Computed values

InGaZnO4 quenched into the amorphous state at 270 K ps⁻¹, O atom (bonded to 1 In and 2 Ga; to 2 In and 2 Ga without the defect; 3.79 Å from the defect) at interstitial H (charge -1; as a hydroxyl; nearest metals Ga at 2.2 Å, In at 2.6 Å, In at 2.6 Å, Zn at 2.9 Å and In at 3.4 Å) by HSE06 on r²SCAN geometries (remark: such values missed their lab check; a learned potential made the glass; it may ionize in a larger cell; metals trap two of the electrons, and in HSE06 such forms are almost never as stable as charge +1) => ¹⁷O quadrupolar coupling constant C_Q 4.90 MHz